Within GGA-PBEsol, Rh<sub>4</sub>Au<sub>2</sub>Ni<sub>5</sub> [P-1] is found to have a volumetric mass density of 12.92 g cm⁻³, an average nearest-neighbor distance ⟨d<sub>NN</sub>⟩ of 2.557 Å, an a-axis length of 4.557 Å, a unit-cell edge length b of 5.833 Å, a unit-cell edge length c of 5.873 Å and a mean bond length between the Au site and its 12 nearest neighbours of 2.652 Å. Within r²SCAN, Nb5Ta [P-62m] is found to have a volumetric mass density of 9.631 g cm⁻³, an average nearest-neighbor distance ⟨d<sub>NN</sub>⟩ of 2.851 Å, an a-axis length of 4.959 Å, a unit-cell edge length c of 5.225 Å and a mean bond length between the Nb site and its 12 nearest neighbours of 2.978 Å.